Calculated properties

SnMoO5 (space group Pmc21); DFT-r2SCAN; density 4.382 g/cm³; mean distance to the nearest neighbour 1.834 Å; lattice constant a 3.406 Å; lattice constant c 5.455 Å; mean distance from Mo to its 4 nearest neighbours 1.792 Å
rhombohedral NaSc3HgSb3As (space group #160); DFT-PBE; density 4.589 g/cm³; mean distance to the nearest neighbour 2.782 Å; lattice constant a 9.482 Å; lattice constant c 11.13 Å; mean distance from Sb to its 5 nearest neighbours 2.913 Å; mean distance from As to its 5 nearest neighbours 2.735 Å
hexagonal HfMn2 (space group #194); DFT-PBEsol; density 11.81 g/cm³; mean distance to the nearest neighbour 2.532 Å; lattice constant a 4.830 Å; lattice constant c 8.024 Å; mean distance from Hf to its 16 nearest neighbours 2.877 Å [measured: a = 4.995, c = 8.213 Å (MgZn2 type, X-ray powder diffraction)]
monoclinic Al2TaNbO8 (space group #8); DFT-PBEsol; density 5.362 g/cm³; mean distance to the nearest neighbour 1.863 Å; lattice constant a 12.15 Å; lattice constant b 3.774 Å; lattice constant c 6.462 Å; β of the conventional cell 107.8 °
cubic KBa (space group #221); DFT-PBEsol; density 2.251 g/cm³; mean distance from Ba to its 8 nearest neighbours 4.389 Å
Cd3Zn3Se3TeS2 (space group Cm); DFT-PBEsol; density 5.377 g/cm³; mean distance to the nearest neighbour 2.459 Å; lattice constant a 7.102 Å; lattice constant b 12.32 Å; lattice constant c 7.185 Å; β of the conventional cell 109.1 °
tetragonal La4Mn3FeSi4 (space group #121); DFT-PBEsol; density 6.280 g/cm³; mean distance to the nearest neighbour 2.569 Å; lattice constant a 5.753 Å; lattice constant c 14.20 Å; mean distance from Fe to its 4 nearest neighbours 2.326 Å; mean distance from Mn to its 4 nearest neighbours 2.369 Å
SnSi3Ge4 (space group Fmm2); DFT-r2SCAN; density 4.447 g/cm³; mean distance to the nearest neighbour 2.414 Å; lattice constant a 8.052 Å; lattice constant b 8.062 Å; lattice constant c 11.36 Å; mean distance from Sn to its 4 nearest neighbours 2.592 Å
trigonal Nb2Mo3W (space group #156); DFT-PBE; density 11.04 g/cm³; mean distance to the nearest neighbour 2.767 Å; lattice constant a 4.525 Å; lattice constant c 5.577 Å; mean distance from Mo to its 8 nearest neighbours 2.775 Å; mean distance from W to its 8 nearest neighbours 2.776 Å
orthorhombic HfTi2SnO8 (space group #44); DFT-r2SCAN; density 6.332 g/cm³; mean distance to the nearest neighbour 1.973 Å; lattice constant a 6.630 Å; lattice constant b 6.675 Å; lattice constant c 6.173 Å; mean distance from Ti to its 6 nearest neighbours 1.981 Å
orthorhombic C3Si7 (space group #44); DFT-PBE; density 2.822 g/cm³; mean distance to the nearest neighbour 1.911 Å; lattice constant a 3.219 Å; lattice constant b 17.35 Å; lattice constant c 4.903 Å; mean distance from C to its 4 nearest neighbours 1.923 Å
orthorhombic In2H2Cl3F (space group #69); DFT-PBE; density 3.276 g/cm³; mean distance to the nearest neighbour 2.173 Å; lattice constant a 7.486 Å; lattice constant b 9.430 Å; lattice constant c 10.25 Å; mean distance from F to its 2 nearest neighbours 2.162 Å